| Formula | Space group | System | Theory | Mean outward shift of the defect site's first shell of neighbours [Å] | Largest shift of a host atom [Å] |
|---|---|---|---|---|---|
| MoRu3V2 | P4/mmm | neutral missing Ru atom (14-fold site), 24-atom supercell | r2SCAN | -0.040 | 0.088 |
| CdSTe2Zn2 | C222 | neutral Te-on-Cd antisite defect, 24-atom supercell | r2SCAN | 0.158 | 0.263 |